Simulation summary

Task: estimate the r²SCAN result for the (1 0 2) facet of BiPbTl2 [#123].
Answer: WF 3.79 eV

Q: What does r²SCAN give for NbScGe [#129]?
A: The cell volume per atom is 19.0 Å3/atom.

Task: estimate the r²SCAN result for Pt4La4SrH [#19] (without spin polarization).
Answer: theoretical band gap 0.00 eV

Q: What does r²SCAN give for GaGeO3 [#162]?
A: The ρ is 5.05 g cm⁻³, the formation energy with respect to competing phases is 46 meV atom⁻¹ and the E_coh is 4.82 eV atom⁻¹.

Task: estimate the r²SCAN result for CoHoGe [#62].
Answer: modulus of elasticity in shear 61 GPa and Young's modulus 148 GPa

Task: estimate the HSE06 result for SnZnMgO4 [#74].
Answer: N_v*K* (electrons, HSE06) 1, HSE06 electron effective mass along the lightest direction 0.29 m_0, maximum eigenvalue of the electron effective mass tensor at the HSE06 level 0.30 m_0, assured HSE06 conduction-band complexity factor 1, assured HSE06 electron DOS effective mass 0.29 m_0 and HSE06 minimum same-k energy spacing from the lowest conduction band to the next near the conduction band minimum (up to 5 eV) 3.04 eV

Q: What does r²SCAN give for Ti4SiC2 [#194]?
A: The magnetic moment is 0.00 μB per atom.

Q: What does r²SCAN give for the (3 3 1) facet of Heusler InNi2Mg [#225] (without spin polarization)?
A: The WF is 4.10 eV.

Task: estimate the r2SCAN+rVV10 result for Er5GaS4 [I4/m].
Answer: cell volume per atom 20.9 Å3/atom

Q: What does r²SCAN give for LiCuAl2S4 [I-4]?
A: The magnetic moment is 0.00 μB per atom.

Q: What does r2SCAN+rVV10 give for Bi2Ga4S9 [P21/m]?
A: The bulk modulus B is 40 GPa.

Q: What does r²SCAN give for La8MgHf15Ir16 [P-4m2]?
A: The ρ is 12.80 g cm⁻³, the formation energy with respect to competing phases is 12 meV atom⁻¹, the E_coh is 6.94 eV atom⁻¹ and the density of states at the Fermi level is 0.83 per eV per atom.

Q: What does r²SCAN give for Li3Nd3Mo2O12 [Ia-3d] (remark: 4f moments left out)?
A: The magnetic moment is 0.00 μB per atom.

Q: What does r²SCAN give for ZnMo [#227]?
A: The bulk modulus B is 152 GPa.

Q: What does HSE06+D3 give for Ge2As2Se5 [P-3m1]?
A: The theoretical E_g (direct) is 0.63 eV, the theoretical E_gap with SO coupling is 0.57 eV, the ρ is 5.95 g cm⁻³ and the formation energy with respect to competing phases is 76 meV atom⁻¹.

Task: estimate the r²SCAN result for Sn3Sc10Te3 [#189].
Answer: cell volume per atom 23.1 Å3/atom